Calculated properties

monoclinic Cr2NbSe8Ta in Pm by DFT-LDA (remark: doubtful: it includes the strain energy of another functional's geometry) → energy of mixing from CrTaSe4 and CrNbSe4 in the Pmn21 structure -0.319 meV/atom